r²SCAN+rVV10 gives orthorhombic K₅InS₄ in #61 a modulus of rigidity (G) of 5 GPa and an elastic modulus (E) of 13 GPa.